When the TaW2B4 (100) surface [Immm] (7.7 Å thick layer) is calculated with r2SCAN, the density of states within about 0.2 eV of the Fermi level is 0.487 states/eV per atom. When Ba2Pt6GeAs [R-3m] is calculated with HISS, the density of states within about 0.2 eV of the Fermi level is 0.335 states/eV per atom.